Computed values

Task: estimate the DFT-PBE result for ordered Ta0.25Nb0.75NO (Cm).
Answer: TaNO–NbNO mixing energy (C2/m endmembers as reference) 4.721 meV atom⁻¹